[r2SCAN+rVV10] (111)-oriented Si with 100% of its top-layer atoms carrying one CH3 apiece, etch step (*Si)3Si(CH3) + HCl(g) → (*Si)2SiCl(CH3) + *SiH (HCl breaking the Si-Si back bond), 1.15 nm² cell: Si-Cl distance at the transition state (a bond that the reaction forms) = 3.43 Å, Si-H distance at the transition state (a bond that the reaction forms) = 1.67 Å, chlorine–hydrogen separation in the transition state for the bond that breaks = 2.14 Å, scissile Si–Si bond length in the transition-state geometry = 2.81 Å, lower bound on the magnitude of the TS imaginary frequency = 261 cm⁻¹